Calculated properties

Within G0W0@r²SCAN, the potassium sodium niobium oxide KNaNb₂O₆ [R3, rhombohedral] (start: r²SCAN) is found to have a minimum direct G0W0 band gap (r2SCAN starting point) of 4.07 eV and an energy difference between the lowest direct and fundamental quasiparticle gaps (G₀W₀, r²SCAN starting point) of 0.00 eV.